r2SCAN+U predicts that NiPtTeO6 in P42nm has a n(Te 5p) per atom summed over filled states of 1.3, a band center ε_5p − E_VBM of occupied Te states of -6.60 eV, a n(O 2p) per atom summed over filled states of 5.0 and a band center ε_2p − E_VBM of occupied O states of -3.89 eV.
r2SCAN+rVV10 shifted to the HSE06 gap gives barium tetrachloroaluminate in P2/c, no. 13 a static refractive index n(0) of 1.64, an ε∞ of 2.69, an index of refraction at 589 nm of 1.66, a birefringence in the long-wavelength limit of 0.004, a refractive-index anisotropy at 589 nm of 0.005 and an Abbe coefficient of 50.
r2SCAN predicts that Y2Zn3Ga5 in Ibam, no. 72 has a λ_dip (reflectance) of 420 nm and a reflectance at the dip minimum of 58 %.
r2SCAN predicts that dizirconium carbide in R-3m, no. 166 has a formation energy of -0.7 eV per atom.
r2SCAN predicts that Mg8IrAg2 in C2/m, no. 12 has an interband contribution to ε2 at 0.5 eV of 98, an interband contribution to ε2 at 0.75 eV of 65, an interband contribution to ε2 at 1 eV of 40, an interband contribution to ε2 at 1.25 eV of 26, an interband contribution to ε2 at 1.5 eV of 18 and an interband contribution to ε2 at 2 eV of 16.
r2SCAN predicts that SrPdPt3B in P6/mmm, no. 191 has a mean ε2 over 800–2500 nm (interband only, no Drude term) of 41.
r2SCAN gives Mg2Pd3Ga in P-3m1, no. 164 a volume of 15 Å^3/atom.
r2SCAN gives elemental boron in P42/nnm, no. 134 a calculated density of 2.33 g/cc. As measured, it has a density of 2.31 g/cm³ (tetragonal (50 atoms per cell)).